Computed values

crystal  space group  system  observed  theory  remark  result
gamma-Cu$_{9}$In$_{4}$  -  at 7.5 GPa  -  OFR2  -  density of states within about 0.4 eV of the Fermi level 0.181 states/eV per atom
lutetium tungsten fluoride (LuWF$_{6}$)  Fm$\bar{3}$m, #225  -  -  WC  -  volume 18.0 Å³ per atom
scandium lead tantalum oxide (ScPb$_{2}$TaO$_{6}$)  P2$_{1}$/c, #14  -  -  r²SCAN+rVV10  doubtful: it includes the strain energy of another functional's geometry  formation energy -2.71 eV per atom
YSeCl  Pmmn  -  -  DFT-LDA  doubtful  hole mass (harmonic mean over directions) 0.621 m_e
Zr-Fe-In compound ZrFe$_{2}$In  P4/mmm, #123  -  -  GGA-PBEsol  -  volume 14.8 Å³ per atom
H$_{4}$PdO$_{2}$I$_{2}$  Pmna, #53  at 2.5 GPa  -  revM06  -  onset of strong absorption (10 per μm) 3.856 eV; reflectance at 589 nm 14.10 %; refractive index at 589 nm 2.202; extinction coefficient at 589 nm 0.000; refractive index at 193 nm 1.362; extinction coefficient at 193 nm 0.976
Hf3Fe  Pnma  -  -  MACE-MPA-0 (machine-learned potential)  -  bulk modulus 109 GPa
zirconium niobium oxide (ZrNbO$_{4}$)  R$\bar{3}$m, #166  +2% uniaxial strain along [0001]  -  GGA-PBEsol  -  density of states within about 0.2 eV of the Fermi level 1.016 states/eV per atom; energy relative to the unstrained cell 1.405 meV/atom; uniaxial stress, positive in tension 2.203 GPa
Cu-Ni-Al compound Cu$_{2}$NiAl$_{3}$  P4/mmm, #123  on the lattice of Ru2NiAl3  -  HSE  -  density of states within about 0.2 eV of the Fermi level 0.154 states/eV per atom
ZrAgGa  P-62m  -  -  N12  -  volume 18.2 Å³ per atom
tantalum zirconium titanium nitride (TaZr$_{2}$TiN$_{2}$)  Amm2, #38  -  -  r²SCAN  -  volume 14.5 Å³ per atom
Ti-Pt-Pb compound TiPtPb  F$\bar{4}$3m, #216  -  -  r²SCAN  -  volume 20.8 Å³ per atom
CsHI$_{2}$  I4/mcm, #140  -0.5% uniaxial strain along [100]  -  RS-DDH  -  computed smallest direct gap 5.973 eV
manganese palladium nickel antimonide (Mn$_{2}$PdNiSb$_{2}$)  R3m, #160  -  -  r²SCAN  -  magnetic moment 1.37 μB per atom
WC-type ZrTe  -  -  -  DFT-LDA  -  density of states within about 0.2 eV of the Fermi level 0.159 states/eV per atom; mean Fermi velocity 2.992 10⁵ m/s
lanthanum iron nitride (La$_{3}$Fe$_{2}$N$_{6}$)  I4/mmm, #139  -  -  GGA-PBEsol  -  density of states within about 0.4 eV of the Fermi level 0.525 states/eV per atom; spin polarisation near the Fermi level -28.05 %; largest spin moment on one atom 1.812 μB
6H-ZnS  P63mc  +1.5% uniaxial strain along [11-20]  unstrained ZnS (phase not stated): electron mass 0.28 m_e (300 K)  HSE  -  electron effective mass 0.20 electron masses
Yb$_{4}$Sb$_{2}$O  I4/mmm, #139  on the lattice of Yb4As2O  -  HSE  -  onset of strong absorption (10 per μm) 2.183 eV; reflectance at 589 nm 29.66 %; refractive index at 589 nm 3.338; extinction coefficient at 589 nm 0.407; refractive index at 193 nm 1.904; extinction coefficient at 193 nm 1.776
trigonal ordered NbS$_{0.5}$Se$_{0.5}$Te  #156  P3m1-type order, 10% pairs of dissimilar atoms  -  r²SCAN  -  density of states within about 0.4 eV of the Fermi level 0.679 states/eV per atom
Bi$_{2}$TeO$_{6}$  Cmce, #64  +2% uniaxial strain along [010]  -  DD-r²SCANH  -  computed smallest direct gap 3.258 eV
InGaWO6  P-31c  -1.5% uniaxial strain along [0001]  -  HSE  -  volume 11.3 Å³ per atom
MgZnLa2Ge2  Immm  on the lattice of MgZnLa2Sn2  -  PET-MAD-S 1.6 (machine-learned potential)  -  bulk modulus 33 GPa
Mn-Pt-Pd compound MnPt$_{3}$Pd  Imm2, #44  -  -  GGA-PBEsol  not the ground state  density of states within about 0.2 eV of the Fermi level 1.319 states/eV per atom; spin polarisation near the Fermi level 18.05 %; largest spin moment on one atom 3.658 μB
Pb2Hg3ZnS6  P3m1  -  -  GGA-PBEsol  without LO-TO splitting  highest zone-center phonon 295 cm⁻¹